Computed values

the gas-phase Rh(C2H4)2(acac) + CH3OH oxidative addition yielding RhH(C2H4)2(CH3O)(acac) (acac: acetylacetonate) was studied in ωB97X-D3(BJ), where its Hirshfeld charge q_Rh in reactant 1 equals 0.36 e, its r(O-H) for the reacting bond of reactant 2 equals 0.96 Å, its Mayer's bond order for the reacting oxygen-hydrogen bond in the second-listed reactant equals 0.98 and its Hirshfeld charge of the oxygen atom in the second reactant equals -0.26 e.